* a-InGaZnO4 (low density, 5.53 g/cc), O atom (bonded to 3 In; 3.80 Å from the defect) at an O vacancy holding two H (charge +2; as one H on metal and a hydroxyl; the missing O was bonded to 1 In, 1 Ga and 1 Zn; nearest metals Zn at 1.9 Å, In at 2.1 Å, Ga at 2.7 Å, Zn at 3.4 Å and Zn at 3.4 Å): r2SCAN (remark: such values missed their lab check; a learned potential made the glass) C_Q(¹⁷O) 4.41 MHz, asymmetry parameter η of the electric field gradient tensor 0.35